1. α-Ga2O3 (R-3c) with a 6.25% Zr fraction on the Ga sublattice (2.6×10²¹ cm⁻³), periodic dopants in charge state q = 0, undoped lattice parameters from r2SCAN, w/o SOC: r2SCAN (remark: not checked against measurements) Fermi-surface spectral weight of the unfolded band 58 %, contribution of zirconium orbitals to the band on the Fermi surface (FS) 23 %, projected weight of the undoped band on the atom to be replaced, at the Fermi surface 3.2 %
2. rutile GeO2 (P42/mnm) with H on 2.08% of the O sites (1.5×10²¹ cm⁻³), periodic array of neutral dopants, at the undoped r2SCAN lattice, no spin-orbit coupling: LAK on r2SCAN geometries (remark: not checked against measurements) Fermi-surface spectral weight of the unfolded band 52 %, contribution of hydrogen orbitals to the band on the Fermi surface (FS) 0.8 %, projected weight of the undoped band on the atom to be replaced, at the Fermi surface 0.9 %